compound, system, theory, remark, average bond length around As [Å], shift of As away from its nominal lattice site [Å], ⟨dNN⟩ of the replaced atom in the pure host [Å]
CdTe (F-43m) with As on 6.25% of the Te sites (9.0×10²⁰ cm⁻³), "periodic array of neutral dopants, at the undoped r2SCAN+rVV10 lattice, site symmetry -43m", DFT-r2SCAN, not checked against measurements, 2.592, 0.00, 2.822
ZnTe (F-43m) with As on 1.56% of the Te sites (2.8×10²⁰ cm⁻³), "periodic array of neutral dopants, at the undoped r2SCAN+rVV10 lattice, site symmetry -43m", DFT-r2SCAN, not checked against measurements, 2.397, 0.00, 2.633